DFT results

## NbWS4, atomically thin sheet
RPBE results
remark: doubtful: it includes the strain energy of another functional's geometry
ΔHf: -0.9 eV/atom

## ordered Mg0.25Zn0.75O (space group Cm), under biaxial strain of +2.4% in the (100) plane, other dimensions fixed
PBEsol results
lowest q = 0 optical phonon frequency ν_opt (minus sign if imaginary): 103.9 1/cm

## Li2MnSiO4 (space group Fmm2)
PBEsol results
length of lattice vector a: 6.238 Å
unit-cell edge length b: 6.248 Å
unit-cell edge length c: 8.500 Å
mass density: 3.226 g/cc
nearest-neighbor distance averaged over all atoms: 1.774 Å

## Sc3C2I (space group P-3m1)
SevenNet-0 (machine-learned potential) results
volume: 17 Å^3/atom

## ordered Hf0.5Ti0.5Ge (space group Pmma), -1.2% [001] uniaxial strain
PBE results
average DOS within approximately ±0.2 eV of the Fermi level: 0.490 states/eV per atom

## Sr2RuNbO6 (space group P4/mmm)
PBEsol results
total magnetic moment per atom: 0.1 μ_B/atom

## Ga3PBi2 (space group Imm2)
PBE+D3(BJ) results
average DOS within approximately ±0.2 eV of the Fermi level: 0.082 states/eV per atom

## Zr3Mg (space group Pm-3n)
SevenNet-0 (machine-learned potential) results
lowest q = 0 optical phonon frequency ν_opt (minus sign if imaginary): 71.08 1/cm

## ordered PtGe0.25Si0.75 (space group Cmc21)
TPSS results
remark: doubtful: it includes the strain energy of another functional's geometry
ΔHf: -0.6 eV/atom

## NbSi3C4 (space group P3m1)
PBEsol results
average DOS within approximately ±0.4 eV of the Fermi level: 0.170 states/eV per atom

## ordered Cd0.5Zn0.5Se0.75Te0.25 (space group Pmm2), +1.2% shear deformation between [001] and [010]
PBE results
energy relative to the unstrained structure: 0.317 meV atom⁻¹
τ: 0.303 GPa

## ordered ZnS0.75Se0.25 (space group Pm)
PBEsol results
volume: 20 Å^3/atom